Simulation summary

Crystal  Symmetry  Case  Method  Remark  Interaction energy of the pair (negative for attraction) [eV]
AgNb$_6$BaO$_9$  #25  pair arrangement: intermediate  optPBE-vdW  doubtful: it includes the strain energy of another functional's geometry  -0.066
Pb$_{10}$Al$_2$Mg$_3$S$_{15}$  #1  closely spaced dopants  HSE06  doubtful: it includes the strain energy of another functional's geometry  -0.547
InZn$_{11}$Ru$_2$  #51  pair arrangement: intermediate  r2SCAN+D3(BJ)-ATM+SOC  doubtful: it includes the strain energy of another functional's geometry  -0.101
BiTi$_5$Mg$_3$O$_{15}$  #1  dopants far apart  PBEsol  -  -0.690
V$_7$SiAl$_4$C$_4$  #39  dopants far apart  MACE-MPA-0 (machine-learned potential)  -  -0.105
V$_4$O$_9$N  #1  closely spaced dopants  LDA+U  doubtful: it includes the strain energy of another functional's geometry  -0.323
Ag$_4$Pt$_7$IrZr$_4$  #71  pair arrangement: intermediate  optB88-vdW  doubtful: it includes the strain energy of another functional's geometry  -0.003
SnAl$_8$Sr$_9$Si$_{18}$  #12  dopants far apart  SOGGA11  doubtful: it includes the strain energy of another functional's geometry  0.053
SnPd7Te8  P3m1  close pair  PBEsol  doubtful  -0.100
Li18Th9As16Se2  R3m  far pair  SevenNet-l3i5 (machine-learned potential)  -  0.067
Zn$_{13}$Al$_2$Cd$_9$O$_{24}$  #157  pair arrangement: intermediate  r2SCAN  doubtful: the reference from which the result counts may be unsound  1.100
Ga$_{19}$Al$_2$Ir$_6$Sc$_3$  #1  pair arrangement: intermediate  r2SCAN+SOC  doubtful: it includes the strain energy of another functional's geometry  -0.297
Bi$_{12}$Sn$_3$S$_{19}$Cl$_2$  #8  pair arrangement: intermediate  LDA  doubtful: it includes the strain energy of another functional's geometry  0.643
Mn4LiCo7Si4  Immm  close pair  HSEsol  doubtful: it includes the strain energy of another functional's geometry  -0.152
La$_{26}$As$_{13}$Te$_{11}$Br$_2$  #1  dopants far apart  LDA  doubtful: it includes the strain energy of another functional's geometry  0.020
Ru$_5$MnLa$_3$Sb$_6$  #3  dopants far apart  PBEsol  doubtful: the cell, or its vacuum, may be too small for this result  0.120
Fe$_3$Na$_3$Se$_6$H$_2$O$_{22}$  #1  closely spaced dopants  r2SCAN  doubtful: it includes the strain energy of another functional's geometry  0.091
Ga$_2$Ag$_2$Mg$_2$Se$_5$I  #1  closely spaced dopants  r2SCAN+SOC  doubtful: it includes the strain energy of another functional's geometry  -0.780
Rb6In5GeAs6  P-1  middle pair  r2SCAN  doubtful  -0.036
Ga$_4$Mo$_7$TaC$_4$  #39  dopants far apart  HSE12s  doubtful: it includes the strain energy of another functional's geometry  0.015
Al$_2$Ga$_3$B$_{10}$P$_{15}$  #1  closely spaced dopants  PET-OMat-S (machine-learned potential)  -  0.115
Cd$_8$LuS$_9$  #8  closely spaced dopants  r2SCAN  doubtful  0.414
SnCu$_2$Pd$_6$Sr$_4$Sb$_7$  #44  dopants far apart  HSE06  doubtful: it includes the strain energy of another functional's geometry  -0.053
Pt$_{16}$Ni$_2$Nb$_9$  #12  dopants far apart  HSE06  doubtful: it includes the strain energy of another functional's geometry  0.005
Pd$_7$SiAl$_8$  #139  closely spaced dopants  HSE06  doubtful: it includes the strain energy of another functional's geometry  0.503
Sn$_2$Al$_{19}$Pt$_{28}$La$_7$  #2  pair arrangement: intermediate  PET-OMat-S (machine-learned potential)  -  -0.086
RhAl$_{11}$O$_{18}$  #1  pair arrangement: intermediate  r2SCAN  doubtful: the cells may differ in a second way, such as a distortion that only some of them made, so their differences needn't come from the stated change  1.746
Hf$_7$SrC$_8$  #69  closely spaced dopants  r2SCAN  doubtful  -0.540
W$_8$PbTa$_7$  #12  dopants far apart  r2SCAN+SOC  doubtful: it includes the strain energy of another functional's geometry  -0.128
La6Rh10Pt2Ga3As9  P2  far pair  HSE06  doubtful: it includes the strain energy of another functional's geometry  -0.502
Ti4CoRu5Ir2Al4  I4mm  close pair  PET-OMAD-S (machine-learned potential)  -  0.239
Na6Ca3Ge3Se2Br16  P1  close pair  r2SCAN0  doubtful: it includes the strain energy of another functional's geometry  -1.181